DFT results

Within MS0, monoclinic Sr4SiGeF16 (space group C2/m) (remark: doubtful: it includes the strain energy of another functional's geometry) is found to have a mixing energy relative to Sr2SiF8 and Sr2GeF8 in the C2/m structure of 1.170 meV per atom.